Computed values

DFT (PBE) predicts that neutral antisite Pb on the Ge sublattice in PbGeO3 (lead metagermanate) (space group R-3c) (pure-element reservoirs, 40-atom supercell) (remark: doubtful: it includes the strain energy of another functional's geometry) has a defect formation energy of 4.4 eV.
SevenNet-0 (machine-learned potential) predicts that a neutral S-on-Mo antisite in WMo2VS8 (space group Imm2) (24-atom cell, from the pure elements) (remark: doubtful: it includes the strain energy of another functional's geometry) has a defect formation energy of 6.0 eV.
r2SCAN meta-GGA gives a neutral Ge interstitial in SiGe7 (space group Cm) (32-atom cell, Si-rich) (remark: doubtful: it includes the strain energy of another functional's geometry) a defect formation energy of 3.2 eV.
optB88-vdW gives neutral antisite Sb on the Sn sublattice in SnBiSbTe4 (space group R3m) (pure-element reservoirs, 28-atom supercell) (remark: doubtful: it includes the strain energy of another functional's geometry) a defect formation energy of 0.9 eV.